First-principles data

LDA gives rhombohedral KCoTe<sub>2</sub> [R3m, rhombohedral] (remark: doubtful: the gap is so narrow that the bands may be crossed or inverted) a computed bandgap energy of 0.06 eV.

HSE06 gives orthorhombic Cu<sub>2</sub>SnSiO<sub>6</sub> [Pmm2, orthorhombic] (+0.75% [100]/[010] shear strain) (remark: not the ground state) a computed bandgap energy of 2.75 eV.

HSE06 predicts that cubic PtRuAl<sub>2</sub> [Fm-3m, cubic] has a computed bandgap energy of 0.00 eV.

GW (G0W0 from PBE) gives scheelite zirconium germanate a computed bandgap energy of 5.78 eV.